DFT results

MgCd3Te4 [Cm] | PBEsol | lattice constant a 16.91 angstrom | lattice parameter b 4.570 angstrom | unit-cell parameter c 7.898 angstrom | theoretical density 5.365 g cm⁻³ | nearest-neighbor distance averaged over all atoms 2.794 angstrom | conventional unit-cell parameter β 117.8 degrees
Cs4V2S5 [Cm] | PBEsol | lattice constant a 11.85 angstrom | lattice parameter b 7.844 angstrom | unit-cell parameter c 9.441 angstrom | theoretical density 3.013 g cm⁻³ | nearest-neighbor distance averaged over all atoms 2.626 angstrom | conventional unit-cell parameter β 94.19 degrees
PbCdS2 [P4/mmm], at 3 GPa | PBE | lattice constant a 4.014 angstrom | unit-cell parameter c 5.670 angstrom | theoretical density 6.976 g cm⁻³ | nearest-neighbor distance averaged over all atoms 2.835 angstrom | minimum first-shell coordination distance d_min of Cd 2.835 angstrom | longest Cd–neighbour distance in the first coordination sphere 2.838 angstrom
PbZn3Se2Te2 [Cm], -2.4% biaxial strain in the (010) plane | PBEsol | lattice constant a 15.12 angstrom | lattice parameter b 4.262 angstrom | unit-cell parameter c 7.059 angstrom | theoretical density 6.296 g cm⁻³ | nearest-neighbor distance averaged over all atoms 2.538 angstrom | minimum first-shell coordination distance d_min of Se 2.408 angstrom
Cs2PtCl4 (cesium tetrachloroplatinate) [P4/mmm] | PBEsol | lattice constant a 7.293 angstrom | unit-cell parameter c 4.677 angstrom | theoretical density 4.023 g cm⁻³ | nearest-neighbor distance averaged over all atoms 2.638 angstrom
NaAgSc2S4 [C2/m], at 1 GPa | PBEsol | lattice constant a 14.40 angstrom | lattice parameter b 3.659 angstrom | unit-cell parameter c 6.328 angstrom | theoretical density 3.869 g cm⁻³ | nearest-neighbor distance averaged over all atoms 2.589 angstrom | avg. NN distance at the Sc site (6 neighbors) 2.565 angstrom
Fe2Co5 [I4/mmm], -1.5% biaxial strain in the (001) plane | LDA (remark: doubtful) | lattice constant a 2.355 angstrom | unit-cell parameter c 24.17 angstrom | theoretical density 10.07 g cm⁻³ | nearest-neighbor distance averaged over all atoms 2.355 angstrom | minimum first-shell coordination distance d_min of Fe 2.355 angstrom | longest Fe–neighbour distance in the first coordination sphere 2.397 angstrom
Co2Ni2As3P [Pmm2], at 10 GPa | PBEsol | lattice constant a 3.462 angstrom | lattice parameter b 4.842 angstrom | unit-cell parameter c 5.956 angstrom | theoretical density 8.166 g cm⁻³ | nearest-neighbor distance averaged over all atoms 2.292 angstrom | minimum first-shell coordination distance d_min of Ni 2.308 angstrom
PtO2, sheet | PBE | lattice constant a 3.148 angstrom | nearest-neighbor distance averaged over all atoms 2.047 angstrom | vertical distance between the top and bottom atoms 1.885 angstrom
Ta3WC4 [C2/c] | LDA | lattice constant a 10.76 angstrom | lattice parameter b 6.237 angstrom | unit-cell parameter c 5.388 angstrom | theoretical density 15.09 g cm⁻³ | nearest-neighbor distance averaged over all atoms 2.184 angstrom | conventional unit-cell parameter β 109.5 degrees
CdI2-type cobalt(II) bromide | rev-vdW-DF2 | lattice constant a 3.681 angstrom | unit-cell parameter c 6.063 angstrom | theoretical density 5.106 g cm⁻³ | nearest-neighbor distance averaged over all atoms 2.565 angstrom [experimental value: a = 3.728 Å (CdI2 type), density 4.9 g/cm³]
Ta3NbRu4 [I4/mmm], at 8 GPa | PBE | lattice constant a 4.291 angstrom | unit-cell parameter c 13.52 angstrom | theoretical density 13.88 g cm⁻³ | nearest-neighbor distance averaged over all atoms 2.702 angstrom | minimum first-shell coordination distance d_min of Ru 2.674 angstrom | longest Ru–neighbour distance in the first coordination sphere 3.197 angstrom
CoCuSn2 [P-3m1] | PBEsol | lattice constant a 3.974 angstrom | unit-cell parameter c 5.053 angstrom | theoretical density 8.646 g cm⁻³ | nearest-neighbor distance averaged over all atoms 2.548 angstrom
MnGa2O4 [Fd-3m] | PBE | lattice constant a 8.536 angstrom | theoretical density 5.519 g cm⁻³ | nearest-neighbor distance averaged over all atoms 2.031 angstrom [experimental value: a = 8.461 Å (spinel)]
InGaPSb [P3m1], -1.6% biaxial strain in the (0001) plane | PBE | lattice constant a 4.205 angstrom | unit-cell parameter c 7.229 angstrom | theoretical density 5.059 g cm⁻³ | nearest-neighbor distance averaged over all atoms 2.576 angstrom | minimum first-shell coordination distance d_min of P 2.517 angstrom | longest P–neighbour distance in the first coordination sphere 2.571 angstrom
SbTe4 [P4/mcc] | PBE | lattice constant a 6.474 angstrom | unit-cell parameter c 8.073 angstrom | theoretical density 6.205 g cm⁻³ | nearest-neighbor distance averaged over all atoms 2.933 angstrom | minimum first-shell coordination distance d_min of Te 2.856 angstrom | longest Te–neighbour distance in the first coordination sphere 2.856 angstrom